Formula & Symmetry & Functional & Polycrystalline longitudinal sound velocity [km s⁻¹] & Polycrystalline transverse sound velocity [km s⁻¹] & Debye characteristic temperature from elastic data [K] \\
\hline
cubic V3Mo5 & Im-3m & PET-OMat-S (machine-learned potential) & 6.053 & 2.845 & 388.0 \\